Simulation summary

At the LDA level, the (100) surface of CoNiSi2 (space group P21) (8.8 Å film) shows a density of states within about 0.2 eV of the Fermi level of 0.560 states/eV per atom. According to GGA-PBE, an ordered W0.5Mo1.5N(100) slab (space group #44) (thickness t = 4.2 Å) (remark: doubtful) has a density of states within about 0.2 eV of the Fermi level of 0.910 states/eV per atom.